Calculated properties

carbon in Fd-3m, (111)[11-2] shear with a fixed superimposed hydrostatic pressure of 8 GPa, other stresses relaxed to their hydrostatic values, stress and strain in excess of the hydrostatic preload
functional: r2SCAN
d_min(C–C) at peak stress (neighbor pairs of the unstrained lattice): 1.48 angstrom
maximum C-C distance at maximum stress among pairs that are neighbors at zero strain: 1.68 angstrom

(10-13) twin boundary in WC-type WC
functional: r2SCAN
smallest distance between two C atoms: 1.52 angstrom
minimum C–W separation: 2.08 angstrom
smallest distance between two W atoms: 2.69 angstrom

the Σ17 (223)[1-10] symmetric tilt grain boundary in rock-salt TiC
functional: r2SCAN
remark: a lower structure may exist
smallest distance between two C atoms: 1.40 angstrom
minimum C–Ti separation: 2.01 angstrom
smallest distance between two Ti atoms: 2.89 angstrom

Σ59 (7-13)[11-2] symmetric tilt grain boundary in rock-salt TaC
functional: r2SCAN
smallest distance between two C atoms: 1.49 angstrom
minimum C–Ta separation: 2.07 angstrom
smallest distance between two Ta atoms: 2.75 angstrom